{"compound": "Pb4HgS3Se2", "space_group": "R3m", "method": "AM05", "formation energy from the elements [eV per atom]": -0.41}
{"compound": "Ag5Pt", "space_group": "P4/mmm, No. 123", "method": "LDA", "DOS within ~0.2 eV of EF [states/eV per atom]": 0.354}